At the r²SCAN level, Zn<sub>2</sub>Ir<sub>4</sub>Ba<sub>3</sub> [C2/m] shows a μ_0M_s of 0.055 T and a degree of spin polarisation at the Fermi energy of -30 %.
At the r²SCAN level, CoFe<sub>3</sub>Zr<sub>2</sub> [R-3m] shows a μ_0M_s of 0.92 T and a degree of spin polarisation at the Fermi energy of -7 %.
According to r²SCAN, RuLa<sub>2</sub>CaO<sub>6</sub> [P2<sub>1</sub>/c] has a μ_0M_s of 0.17 T.
According to r²SCAN, FeRhPdCu [F-43m] has a μ_0M_s of 0.96 T and a degree of spin polarisation at the Fermi energy of -23 %.
According to r²SCAN+U, Sr<sub>6</sub>ScCrB<sub>6</sub>O<sub>18</sub> [R-3] has a μ_0M_s of 0.092 T.
At the r²SCAN level, CuAg<sub>2</sub>F<sub>6</sub> [P2<sub>1</sub>/c] shows a μ_0M_s of 0.27 T and a degree of spin polarisation at the Fermi energy of -100 %.
At the r²SCAN level, VZnTeO<sub>6</sub> [C2/c] shows a μ_0M_s of 0.12 T.
According to r²SCAN+rVV10, MnCs<sub>4</sub>S<sub>4</sub> [P4<sub>2</sub>/nmc] has a μ_0M_s of 0.11 T.